## Ge4S2Se5Te (P3m1, no. 156)
r²SCAN results
remark: doubtful: it includes the strain energy of another functional's geometry
energy of formation: -0.12 eV per atom

## AlNb2W3 (P4/mmm)
HSE results
energy of formation: 0.04 eV per atom

## Ti3NbPd2 (P4/mmm, no. 123)
optB86b-vdW results
remark: doubtful: it includes the strain energy of another functional's geometry
energy of formation: -0.37 eV per atom

## Pb5ZnSe2Te4 (P3m1, no. 156)
PET-OMAD-S (machine-learned potential) results
energy of formation: -0.23 eV per atom